First-principles data

crystal & space group & method & remark & ΔH_mix relative to YCo2SiAs (I4mm) and YCo2GeAs (I4mm) [meV atom⁻¹] \\
\hline
As2 Co4 Ge1 Si1 Y2 & Amm2 & WC & doubtful: it includes the strain energy of another functional's geometry & 0.074 \\